DFT results

At the r2SCAN meta-GGA level, cubic SrNdPt<sub>4</sub> (F-43m, No. 216) shows a ⟨ε<sub>2</sub>^inter⟩ (λ = 800–2500 nm) of 33.1, a spectrally averaged (700–1350 nm) volume-normalised absorption of a small nanosphere in water of 4.5 μm² per μm³ and a spectrally averaged (400–700 nm) volume-normalised absorption of a small nanosphere in water of 15.6 μm² per μm³.
At the r2SCAN meta-GGA level, Sm9Ga4 (I4/m) shows a ⟨ε<sub>2</sub>^inter⟩ (λ = 800–2500 nm) of 32.6, a spectrally averaged (700–1350 nm) volume-normalised absorption of a small nanosphere in water of 4.7 μm² per μm³ and a spectrally averaged (400–700 nm) volume-normalised absorption of a small nanosphere in water of 15.1 μm² per μm³.
At the r2SCAN meta-GGA level, tetragonal Ta<sub>3</sub>Si<sub>2</sub> (P4/mbm, No. 127) shows a ⟨ε<sub>2</sub>^inter⟩ (λ = 800–2500 nm) of 38.4, a spectrally averaged (700–1350 nm) volume-normalised absorption of a small nanosphere in water of 4.7 μm² per μm³ and a spectrally averaged (400–700 nm) volume-normalised absorption of a small nanosphere in water of 14.2 μm² per μm³.
At the r2SCAN meta-GGA level, SrIrIn4 (Pmma) shows a ⟨ε<sub>2</sub>^inter⟩ (λ = 800–2500 nm) of 20.5, a spectrally averaged (700–1350 nm) volume-normalised absorption of a small nanosphere in water of 3.3 μm² per μm³ and a spectrally averaged (400–700 nm) volume-normalised absorption of a small nanosphere in water of 13.0 μm² per μm³.
According to r2SCAN meta-GGA, tetragonal ScMgMo (P4/nmm, No. 129) has a ⟨ε<sub>2</sub>^inter⟩ (λ = 800–2500 nm) of 48.0, a spectrally averaged (700–1350 nm) volume-normalised absorption of a small nanosphere in water of 4.4 μm² per μm³ and a spectrally averaged (400–700 nm) volume-normalised absorption of a small nanosphere in water of 13.9 μm² per μm³.
At the r2SCAN meta-GGA level, PuRh2Si2 (I4/mmm) shows a ⟨ε<sub>2</sub>^inter⟩ (λ = 800–2500 nm) of 40.4, a spectrally averaged (700–1350 nm) volume-normalised absorption of a small nanosphere in water of 4.0 μm² per μm³ and a spectrally averaged (400–700 nm) volume-normalised absorption of a small nanosphere in water of 17.0 μm² per μm³.
At the r2SCAN meta-GGA level, hexagonal Ti<sub>5</sub>Sn<sub>3</sub>O (P6<sub>3</sub>/mcm, No. 193) shows a ⟨ε<sub>2</sub>^inter⟩ (λ = 800–2500 nm) of 29.5, a spectrally averaged (700–1350 nm) volume-normalised absorption of a small nanosphere in water of 5.4 μm² per μm³ and a spectrally averaged (400–700 nm) volume-normalised absorption of a small nanosphere in water of 15.2 μm² per μm³.